DFT results

Within PBEsol, a neutral Zn interstitial in Mg3Y3AgCuZn [P-6] (27-atom cell) (remark: doubtful: a label or description may not fit the structure that was computed) is found to have a density of states within about 0.4 eV of the Fermi level of 0.740 states/eV per atom. Within r2SCAN, orthorhombic Ga<sub>5</sub>NAs<sub>4</sub> [Imm2] is found to have a density of states within about 0.4 eV of the Fermi level of 0.020 states/eV per atom. Within HSE06, a (100) slab of tetragonal yttrium palladium arsenide (YPdAs<sub>2</sub>) [P4/nmm] (12.0 Å slab) (remark: doubtful: it includes the strain energy of another functional's geometry) is found to have a surface energy of 0.98 J/m2. Within r²SCAN+D3(BJ)-ATM, a V<sub>C</sub> (q = 0) center in orthorhombic cesium rubidium carbide (CsRbC<sub>2</sub>) [Pnma] (32-atom cell, μ<sub>i</sub> = μ<sub>i</sub>(pure element)) (remark: doubtful: it includes the strain energy of another functional's geometry) is found to have a formation energy of 3.48 eV. Within HSE06, the (010) surface of SnZnGe2O6 [C2/c] (10.2 Å film) (remark: doubtful: it includes the strain energy of another functional's geometry) is found to have a surface energy of 0.67 J/m2. Within r²SCAN+SOC, the (10-10) surface of ScAu2Zn2Ga [P-3m1] (11.6 Å film) is found to have a work function of 4.58 eV. orthorhombic Co-Al compound Co<sub>4</sub>Al<sub>13</sub> [Pnnm] was studied in LDA, where its density of states within about 0.4 eV of the Fermi level equals 0.316 states/eV per atom. Within PBEsol, H substituting for O in scheelite-type SrMoO4 [I41/a] (12.5% H) (remark: doubtful: differences from other cells or methods may come from unequal k-meshes, smearings or other settings) is found to have a largest spin moment on one atom of 0.418 μB. The (110) surface of chalcopyrite AgInSe2 [I-42d] (4.3 Å film) was studied in r2SCAN, where its mean distance to the nearest neighbour equals 2.541 Å, its distance between the film's outermost nuclei equals 3.199 Å and its shortest distance between two atoms equals 2.536 Å. Within r2SCAN, the (100) monoclinic calcium nitride surface [C2/m] (19.4 Å slab) is found to have an electron affinity of 1.80 eV. A neutral vanadium self-interstitial in hexagonal cesium vanadium iodide (CsVI<sub>3</sub>) [P6<sub>3</sub>/mmc] (30-atom supercell) was studied in MGGAC (remark: not the ground state), where its calculated widest gap near the Fermi level equals 0.824 eV and its calculated gap between filled and empty levels equals 0.824 eV. Within PBEsol, the (100) surface of Pd5Au7 [C2/m] (12.8 Å film) is found to have a surface energy of 1.52 J/m2.